Simulation summary

[binary-encounter-Bethe (BEB) theory on Hartree-Fock orbitals with an ωB97M-V threshold] gaseous SnH2(OH), name: dihydrido(hydroxo)tin (remark: not checked against measurements): total electron-impact ionization cross section at 70 eV = 6.44 Å², total electron-impact ionization cross section at 100 eV = 6.15 Å², total electron-impact ionization cross section at 200 eV = 4.77 Å², total electron-impact ionization cross section at 500 eV = 2.76 Å², total electron-impact ionization cross section at 1000 eV = 1.66 Å²
[binary-encounter-Bethe (BEB) theory on Hartree-Fock orbitals with an ωB97M-V threshold] gaseous ZnCpEt, name: (cyclopentadienyl)(ethyl)zinc (remark: not checked against measurements): total electron-impact ionization cross section at 70 eV = 18.9 Å², total electron-impact ionization cross section at 100 eV = 18.5 Å², total electron-impact ionization cross section at 200 eV = 15.0 Å², total electron-impact ionization cross section at 500 eV = 9.13 Å², total electron-impact ionization cross section at 1000 eV = 5.66 Å²
[binary-encounter-Bethe (BEB) theory on Hartree-Fock orbitals with an ωB97M-V threshold] gaseous SiCl2Br, name: bromodichlorosilyl radical (remark: not checked against measurements): total electron-impact ionization cross section at 70 eV = 12.6 Å², total electron-impact ionization cross section at 100 eV = 11.9 Å², total electron-impact ionization cross section at 200 eV = 9.06 Å², total electron-impact ionization cross section at 500 eV = 5.12 Å², total electron-impact ionization cross section at 1000 eV = 3.05 Å²
[binary-encounter-Bethe (BEB) theory on Hartree-Fock orbitals with an ωB97M-V threshold] gaseous Zn(allyl)2, name: bis(allyl)zinc (remark: not checked against measurements): total electron-impact ionization cross section at 70 eV = 17.8 Å², total electron-impact ionization cross section at 100 eV = 17.4 Å², total electron-impact ionization cross section at 200 eV = 14.0 Å², total electron-impact ionization cross section at 500 eV = 8.45 Å², total electron-impact ionization cross section at 1000 eV = 5.23 Å²
[binary-encounter-Bethe (BEB) theory on Hartree-Fock orbitals with an ωB97M-V threshold] gaseous TaOF, name: fluorooxotantalum (remark: not checked against measurements; Hartree-Fock's electronic state may differ from DFT's; spin-contaminated): total electron-impact ionization cross section at 70 eV = 6.79 Å², total electron-impact ionization cross section at 100 eV = 6.79 Å², total electron-impact ionization cross section at 200 eV = 5.71 Å², total electron-impact ionization cross section at 500 eV = 3.55 Å², total electron-impact ionization cross section at 1000 eV = 2.21 Å²
[binary-encounter-Bethe (BEB) theory on Hartree-Fock orbitals with an ωB97M-V threshold] gaseous SnH2(OH2), name: aquadihydridotin (remark: not checked against measurements): total electron-impact ionization cross section at 70 eV = 7.70 Å², total electron-impact ionization cross section at 100 eV = 7.13 Å², total electron-impact ionization cross section at 200 eV = 5.33 Å², total electron-impact ionization cross section at 500 eV = 3.01 Å², total electron-impact ionization cross section at 1000 eV = 1.80 Å²
[binary-encounter-Bethe (BEB) theory on Hartree-Fock orbitals with an ωB97M-V threshold] gaseous In(OAc), name: (acetato)indium (remark: not checked against measurements): total electron-impact ionization cross section at 70 eV = 10.6 Å², total electron-impact ionization cross section at 100 eV = 10.7 Å², total electron-impact ionization cross section at 200 eV = 9.10 Å², total electron-impact ionization cross section at 500 eV = 5.69 Å², total electron-impact ionization cross section at 1000 eV = 3.55 Å²
[binary-encounter-Bethe (BEB) theory on Hartree-Fock orbitals with an ωB97M-V threshold] gaseous CCl2I, name: dichloroiodomethyl radical (remark: not checked against measurements): total electron-impact ionization cross section at 70 eV = 12.7 Å², total electron-impact ionization cross section at 100 eV = 12.0 Å², total electron-impact ionization cross section at 200 eV = 9.13 Å², total electron-impact ionization cross section at 500 eV = 5.17 Å², total electron-impact ionization cross section at 1000 eV = 3.09 Å²
[binary-encounter-Bethe (BEB) theory on Hartree-Fock orbitals with an ωB97M-V threshold] gaseous InMe2(OH), name: hydroxodimethylindium (remark: not checked against measurements): total electron-impact ionization cross section at 70 eV = 11.5 Å², total electron-impact ionization cross section at 100 eV = 11.5 Å², total electron-impact ionization cross section at 200 eV = 9.47 Å², total electron-impact ionization cross section at 500 eV = 5.80 Å², total electron-impact ionization cross section at 1000 eV = 3.59 Å²
[binary-encounter-Bethe (BEB) theory on Hartree-Fock orbitals with an ωB97M-V threshold] gaseous In(MeCp), name: (methylcyclopentadienyl)indium (remark: not checked against measurements): total electron-impact ionization cross section at 70 eV = 18.1 Å², total electron-impact ionization cross section at 100 eV = 17.5 Å², total electron-impact ionization cross section at 200 eV = 13.8 Å², total electron-impact ionization cross section at 500 eV = 8.21 Å², total electron-impact ionization cross section at 1000 eV = 5.01 Å²
[binary-encounter-Bethe (BEB) theory on Hartree-Fock orbitals with an ωB97M-V threshold] gaseous Sn(O)Me, name: methyloxotin (remark: not checked against measurements; its ionization threshold is unsure): total electron-impact ionization cross section at 70 eV = 8.12 Å², total electron-impact ionization cross section at 100 eV = 7.79 Å², total electron-impact ionization cross section at 200 eV = 6.07 Å², total electron-impact ionization cross section at 500 eV = 3.52 Å², total electron-impact ionization cross section at 1000 eV = 2.12 Å²
[binary-encounter-Bethe (BEB) theory on Hartree-Fock orbitals with an ωB97M-V threshold] gaseous Hf(OMe)4(NCMe), name: (acetonitrile)tetramethoxohafnium (remark: not checked against measurements; Hartree-Fock's electronic state may differ from DFT's): total electron-impact ionization cross section at 70 eV = 27.5 Å², total electron-impact ionization cross section at 100 eV = 27.5 Å², total electron-impact ionization cross section at 200 eV = 22.7 Å², total electron-impact ionization cross section at 500 eV = 13.7 Å², total electron-impact ionization cross section at 1000 eV = 8.42 Å²
[binary-encounter-Bethe (BEB) theory on Hartree-Fock orbitals with an ωB97M-V threshold] gaseous TeMe(CF3), name: methyl(trifluoromethyl)tellurium (remark: not checked against measurements): total electron-impact ionization cross section at 70 eV = 11.2 Å², total electron-impact ionization cross section at 100 eV = 11.2 Å², total electron-impact ionization cross section at 200 eV = 9.30 Å², total electron-impact ionization cross section at 500 eV = 5.72 Å², total electron-impact ionization cross section at 1000 eV = 3.55 Å²
[binary-encounter-Bethe (BEB) theory on Hartree-Fock orbitals with an ωB97M-V threshold] gaseous NHtBu, name: tert-butylaminyl radical (remark: not checked against measurements; its ionization threshold is unsure): total electron-impact ionization cross section at 70 eV = 12.3 Å², total electron-impact ionization cross section at 100 eV = 12.1 Å², total electron-impact ionization cross section at 200 eV = 9.72 Å², total electron-impact ionization cross section at 500 eV = 5.74 Å², total electron-impact ionization cross section at 1000 eV = 3.49 Å²
[binary-encounter-Bethe (BEB) theory on Hartree-Fock orbitals with an ωB97M-V threshold] gaseous GaH2I, name: dihydridoiodogallium (remark: not checked against measurements): total electron-impact ionization cross section at 70 eV = 9.05 Å², total electron-impact ionization cross section at 100 eV = 8.39 Å², total electron-impact ionization cross section at 200 eV = 6.33 Å², total electron-impact ionization cross section at 500 eV = 3.70 Å², total electron-impact ionization cross section at 1000 eV = 2.28 Å²
[binary-encounter-Bethe (BEB) theory on Hartree-Fock orbitals with an ωB97M-V threshold] gaseous AsHI, name: hydridoiodoarsenic (remark: not checked against measurements): total electron-impact ionization cross section at 70 eV = 9.62 Å², total electron-impact ionization cross section at 100 eV = 8.73 Å², total electron-impact ionization cross section at 200 eV = 6.26 Å², total electron-impact ionization cross section at 500 eV = 3.40 Å², total electron-impact ionization cross section at 1000 eV = 1.99 Å²